Computed values

With r2SCAN+rVV10, we obtain for a (101)-oriented Ta₁₁W₅ surface (space group #6) a surface energy of 3.18 J/m2.
Calculations on ZrNb₂C₂ (space group #166) (spin-orbit: if heavy) with isotropic Eliashberg theory in r2SCAN yield a superconducting temperature by isotropic Eliashberg theory in r2SCAN, with any correction for spin-orbit coupling of 0.0 K.
With r2SCAN+D4, we obtain for Sb8Te9 (space group R-3m) a share of the heat-carrying phonons' scattering that is by four-phonon collisions at 300 K by the Boltzmann equation in r2SCAN of 11.6 % and a free path beyond which half of the heat is carried at 300 K by the Boltzmann equation in r2SCAN of 9.6 nm.
With r2SCAN+rVV10, we obtain for Nb₃Cu₂ (space group #139) a plasma frequency along a of 5.28 eV, a plasma frequency along b of 5.28 eV, a plasma frequency along c of 4.36 eV and a highest plasma frequency of any direction of 5.28 eV.
With r2SCAN+rVV10, we obtain for BaPd₂Sn (space group #59) a density of 7.66 g/cm³, an energy above competing phases of -17 meV/atom, a cohesive energy of 4.40 eV/atom and a states at Fermi level of 0.64 per eV per atom.
With r2SCAN+U, we obtain for Fe₁₀OF₁₉ (space group #38) a density of 4.29 g/cm³ and an energy above competing phases of 10 meV/atom.
With r²SCAN, we obtain for La₄Zn₂O (space group #139) a phonon-limited resistivity at 300 K of 52.7 μΩ cm.
With r2SCAN+rVV10, we obtain for a (100)-oriented Cu₂ZnSiSe₂S₂ surface (space group #5) (remark: may be polar) a surface energy of 1.29 J/m2.